At the r2SCAN+rVV10 level, NiVTe2 (Cmce) shows a maximum spin moment within an atomic sphere of 1.71 μB and an energy of the most stable non-altermagnetic spin configuration with respect to the most stable altermagnetic one of -83 meV per magnetic atom.

At the DFT (r2SCAN) level, Ni5Pd4Cu2 (P-1) shows an E_f of 0.0 eV atom⁻¹.

According to r2SCAN+rVV10, K2YBiTe4 (P2/m) has an effective electron mass in the b direction of 0.16 m0, an electron effective mass along a direction 4° from [100] of 0.33 m0 and a me* (4° from c*) of 0.81 m0.

According to DFT (r2SCAN), HfNiRh4Zn2 (P4/mmm) has a magnetic moment of 0.3 μ_B/atom.

According to hybrid DFT (HSE06), NaMnBr2Cl (Cmcm) has a theoretical E_gap of 4.5 eV.

At the DFT (r2SCAN) level, Li3Sr2TaN4 (Pnnm) shows a m*_DOS (electrons) of 1.3 m0, a 300 K effective density of conduction-band states NC of 3.9e+19 cm^-3, a splitting between the lowest and second-lowest conduction bands of 0.00 eV, a hole mass of 1.8 m0, a mdh* of 3.5 m0 and an effective density of states for holes at T = 300 K of 1.7e+20 cm^-3.

According to DFT (r2SCAN), DyRuGa3 (Pm-3m) has a spectral reflectance R(λ) at 450 nm of 50 %, a spectral reflectance R(λ) at 550 nm of 54 %, a spectral reflectance R(λ) at 633 nm of 55 % and a spectral reflectance R(λ) at 650 nm of 56 %.

According to r2SCAN+rVV10, NbOF3 (Cmcm) has a Nb-site Vzz of -9.47 ×10²¹ V/m², an EFG asymmetry (Nb) of 0.18, a magnitude of the Nb quadrupole coupling constant of 73.2 MHz, a highest zero-field quadrupole resonance frequency of the Nb nuclei of 12.2 MHz, an O-site Vzz of 2.01 ×10²¹ V/m² and an EFG asymmetry (O) of 0.75.

According to DFT (r2SCAN), Ba2ErSbO6 (Fm-3m) (remark: 4f levels left out) has a ΔE_hull of 0.0 meV atom⁻¹, a density ρ of 7.41 g/cm³ and a formation enthalpy with spin-orbit coupling of -2.977 eV atom⁻¹.

According to DFT (r2SCAN), Nb6GaGe (Pm-3) has a real part of the dielectric constant at a wavelength of 633 nm of 2.0 and an Im(ε) at 633 nm of 26.

According to r2SCAN+rVV10, C18H12Cl3OP (P-1) has a C–H nearest-neighbor distance of 1.08 Å, a C–C nearest-neighbor distance of 1.39 Å, a P–O nearest-neighbor distance of 1.49 Å and a C–Cl nearest-neighbor distance of 1.73 Å.

At the r2SCAN+rVV10 level, C8H6Cl2Cu2N4 (P2_1/c) shows a mdh* of 17 m0, an effective density of states for holes at T = 300 K of 1.7e+21 cm^-3 and an energy offset between the first and second valence bands of 0.00 eV.